Computed values

| Crystal | Space group | System | Functional | Remark | Result |
|---|---|---|---|---|---|
| rhombohedral Pd3NiTe6 | R3m | - | DFT-LDA | - | average DOS within approximately ±0.2 eV of the Fermi level 0.437 states/eV per atom |
| rhombohedral Al4C3 | R-3m | +1.2% shear strain between [1-100] and [11-20] | PET-OMAD-S (machine-learned potential) | - | strain energy 0.457 meV/atom; σ_shear 1.065 GPa |
| tetragonal MnLaSiN | P4/nmm | ISPIN = 1 | DFT-LDA | - | average DOS within approximately ±0.4 eV of the Fermi level 0.740 states/eV per atom |
| Ni5GaP | P4/mmm | +1% biaxial strain in the (100) plane | DFT (r2SCAN) | - | average DOS within approximately ±0.2 eV of the Fermi level 0.174 states/eV per atom; strain energy 2.196 meV/atom; mean biaxial stress (tension positive) 3.005 GPa |
| orthorhombic aluminum sulfide | Pna2_1 | - | DFT (PBEsol) | - | absorption edge at α = 10 μm⁻¹ 3.160 eV; R at 589 nm 25.05 %; 589 nm refractive index 3.004; Im(ñ) at 589 nm 0.024; 193 nm refractive index 2.666; Im(ñ) at 193 nm 2.348 |
| trigonal Ag3Co6Ru | P3m1 | uniaxially strained by +1.2% along [1-100] | hybrid DFT (HSE06) | doubtful | mean atomic volume 14 Å3/atom |
| trigonal dimanganese nitride | P-31m | FM configuration | PBEsol+SOC | - | net magnetization 1.2 Bohr magnetons per atom |
| AgAl3 | Pmmn | - | PET-OMAD-S (machine-learned potential) | - | formation energy per atom 0.0 eV/atom |